compound & symmetry & system & theory & remark & result \\
\hline
AlN & - & phosphorus atom occupying an aluminum lattice site, M$_{tot}$ = 0 μ_B at q = 0, M$_{tot}$ = 1 μ_B at q = -1 & DD-r2SCAN & one charge is never the lowest (negative U); such values missed their lab check & emission FWHM at 0 K for hole capture in charge state -1 0.58 eV \\
4H-SiC & P6$_3$mc, hexagonal & complex of a phosphorus atom occupying a carbon lattice site and a vacant carbon site, both defects at cubic (k) sites of the C sublattice, net magnetic moment 0 μB when the charge is +3 and 1 μB when it is +2 & DD-r2SCAN & the pair isn't bound at some charges; such values missed their lab check & full width at half maximum of the emission band at 0 K for electron capture at charge +3 0.38 eV \\
m-HfO$_2$ & - & complex of a titanium atom occupying a hafnium lattice site and an interstitial nitrogen atom, total magnetic moment 0 μB for q = +3 and 1 μB for q = +2, metastable configuration at q = +3 & HSE06 hybrid DFT & such values missed their lab check & full width at half maximum of the emission band at 0 K for electron capture at charge +3 0.61 eV \\
m-ZrO$_2$ & - & barium atom occupying a zirconium lattice site, M$_{tot}$ = 1 μ_B at q = -1, M$_{tot}$ = 0 μ_B at q = -2 & r2SCAN meta-GGA & one charge is never the lowest (negative U); such values missed their lab check & full width at half maximum of the emission band at 0 K for electron capture at charge -1 0.57 eV \\
low quartz (SiO$_2$) & - & complex of an aluminum atom occupying a silicon lattice site and a vacant oxygen site, M$_{tot}$ = 1 μ_B at q = 0, M$_{tot}$ = 0 μ_B at q = -1 & r2SCAN meta-GGA & one charge is never the lowest (negative U); such values missed their lab check & full width at half maximum of the emission band at 0 K for electron capture at charge 0 0.77 eV; emission FWHM at 0 K for hole capture in charge state -1 0.65 eV \\